Task: estimate the r2SCAN result for MgCdSTe (space group Pmm2) (-3% biaxial strain in the (001) plane).
Answer: longest distance from Te to its first shell of neighbours 2.779 Å and strain normal to the (001) plane 4.285 %